First-principles data

amorphous InGaZnO4, O atom (neighbours Ga at 1.81 Å (which has 4 O), Zn at 1.97 Å (4 O), In at 2.08 Å (6 O)), defect-free, quenched sample 6, 1 eV broadening, energy scale calibrated to ZnO's measured peak; r²SCAN with a full core hole (remark: such values missed their lab check; a learned potential made the glass); photon energy at which the O K-edge absorption cross section first reaches 0.25 Mb: 531.98 eV; O K-edge XAS intensity-weighted average energy (IWAE, 528–548 eV): 538.56 eV; O K-edge NEXAFS peak position (1st of 4): 533.9 eV; O K-edge absorption peak energy (2nd of 4 peaks): 535.5 eV; energy of the 3rd of 4 absorption maxima at the oxygen K edge: 537.8 eV; O K-edge XAS peak position (4th of 4 peaks): 546.0 eV